Compound, System, Functional, Remark, "Barrier to permeation (highest point of the easiest path through the glass, relative to the free gas, median over 5 cells) [eV]", "Barrier to diffusion (highest point of the easiest path through the glass, relative to the lowest site, median over 5 cells) [eV]"
amorphous SiO2 of low density, one triplet O2 molecule, r²SCAN on r²SCAN+rVV10 geometries, "not checked against measurements; the glass is a bond-switching model; the search can miss sites where the gas takes an electron or reacts; in some cells the top is approximate, as no saddle converged, or what the saddle joins is unconfirmed", -0.05, 0.06